{"compound": "α-SnO", "space_group": "P4/nmm", "system": "interstitial Pd", "method": "r²SCAN+rVV10", "nearest-neighbour distance dNN of Pd (neighbour: Sn), charge 0 [angstrom]": 2.49}